First-principles data

1. Rh1 Ti1, (001) film, ~8 Å thick, outermost Rh replaced by Ir: DFT (LDA) calculated bandgap 0.00 eV
2. YScCu2Ga2 [P-3m1]: HSE03 DOS within ~0.4 eV of EF 0.414 states/eV per atom
3. In4AlAs3Sb2 [R3m], Se substituting for Sb (next to 4 In), 1 in 8: PET-OMat-S (machine-learned potential) ΔE_sub -0.89 eV
4. Al7 As3 P2 Sb2 [R3m], neutral arsenic vacancy (VAs) (site 3 of 3), 56-atom host supercell: TASK (remark: doubtful: the moment doesn't fit the electron count, so bands are partly filled on this k-mesh) cell spin magnetic moment 1.523 μ_B, largest local magnetic moment (spin contribution) 0.091 μ_B
5. Ba3Mg2Cd2Au4 [Imm2]: DFT (r2SCAN) DOS within ~0.4 eV of EF 0.516 states/eV per atom, formation energy referenced to the Immm phases of Ba3Mg4Au4 and Ba3Cd4Au4 -3.898 meV atom⁻¹
6. SnGe3O8 [C2/m], V substituting for Ge (site 2 of 2), 1 in 9: hybrid DFT (HSE06) ΔE_sub -2.69 eV
7. TaW2Mo4 [Cm], (010) surface, 6.3 Å film: DFT (r2SCAN) DOS within ~0.2 eV of EF 0.848 states/eV per atom
8. ordered In0.75Al0.25As [R3m], neutral arsenic vacancy (VAs) (site 6 of 8), 48-atom host supercell: HISS calculated largest gap near EF 0.536 eV, calculated ε(lowest unoccupied) − ε(highest occupied) 0.000 eV, largest local magnetic moment (spin contribution) 0.106 μ_B
9. ordered Cd0.6Zn0.4Se0.2S0.8 [Cm]: DFT (PBEsol) atomic volume 23.1 A^3/atom
10. zirconium monotelluride, selenium-on-tellurium substitution (SeTe) in a sheet, 1 of 18 replaced: hybrid DFT (HSE06) (remark: doubtful) conduction band minimum below the vacuum level 3.66 eV
11. Al1 Fe1 Ge1(001) slab [P4/nmm], 10.9 Å thick film: r2SCAN+rVV10 DOS within ~0.2 eV of EF 0.525 states/eV per atom
12. Al2 Hf6 N1 [Fm-3m]: DFT (PBEsol) min. optical phonon freq. at Γ (imag. as negative) 71.45 cm^-1
13. Al1 W2 [P-3m1]: SevenNet-l3i5 (machine-learned potential) elastic modulus C11 314.8 GPa, elastic modulus C12 167.0 GPa, elastic modulus C13 154.8 GPa, elastic modulus C33 351.3 GPa, elastic modulus C44 35.28 GPa
14. Co1 La1 [R-3m], gold-on-cobalt substitution (AuCo), 1 of 14 replaced: WC (remark: doubtful: it includes the strain energy of another functional's geometry) ΔE_sub -0.46 eV
15. MgZr3Co2 [P4/mmm], (110) surface, 4.3 Å film: DFT (PBEsol) magnetic moment per atom 0.00 μ_B/atom
16. Rh2 Sn3 [P6_3/mmc]: hybrid DFT (HSE06) DOS within ~0.2 eV of EF 0.299 states/eV per atom